Simulation summary

When the reaction O-H* + Sb(OEt)3 → O-Sb(OEt)2* + EtOH (first ligand exchange) on α-cristobalite SiO2(101) with 4.9 single silanols per nm² (1.63 nm² cell) is calculated with transition-state theory on HSE06-D3(BJ)//r²SCAN+rVV10 (remark: r2SCAN+rVV10 missed its lab check on barriers; a lower path may exist), the log10 of the rate constant in s⁻¹ from the adsorbed state at 100 °C is 5.4, the log10 of the rate constant in s⁻¹ from the adsorbed state at 200 °C is 6.9, the log10 of the rate constant in s⁻¹ from the adsorbed state at 300 °C is 7.9 and the log10 of the rate constant in s⁻¹ from the adsorbed state at 400 °C is 8.6.
We ran transition-state theory on HSE06-D3(BJ)//r²SCAN+rVV10 on the reaction O-H* + SiH2Cl2 → O-SiH2Cl* + HCl (first ligand exchange) on dimerized silicon (100)-(2×1) whose dimers each carry one hydrogen atom and one OH group, the latter always on the same side of the row (slab area 1.18 nm² per cell) (remark: r2SCAN+rVV10 missed its lab check on barriers) and found that its log10 of the rate constant (s⁻¹) for reaction from the adsorbed state at 300 °C is 7.6 and its log10 of the rate constant (s⁻¹) for reaction from the adsorbed state at 400 °C is 8.2.
When the reaction H* + H* → H2(g) (recombinative desorption) at neighbouring atoms of two dimers in one row (Ge-H and Ge-H) on Si(001)-(2×1):H (periodic surface cell, 2.36 nm²) is calculated with transition-state theory on rev-vdW-DF2//r²SCAN+rVV10 (remark: r2SCAN+rVV10 missed its lab check on barriers), the lg(k/s⁻¹) at 400 °C is 4.1, the lg(k/s⁻¹) at 600 °C is 6.5, the lg(k/s⁻¹) at 800 °C is 7.9 and the lg(k/s⁻¹) at 1000 °C is 8.9.